Calculated properties

- Co(CO)3(NO)/H2O2 thermal ALD process for Co on Co(0001), doses: 10 Pa for 2 s then 100 Pa for 10 s, with 5 s purges: a mean-field microkinetic model on RPBE//rev-vdW-DF2 (worse than guessing on published processes) (remark: this model missed its lab check; the model has no sink for the precursor's carbon, so any that stays limits growth; no growth of Co; that may be false, as this functional puts deposition too far uphill) net Co growth per cycle (100 °C) 0.00 atoms/nm²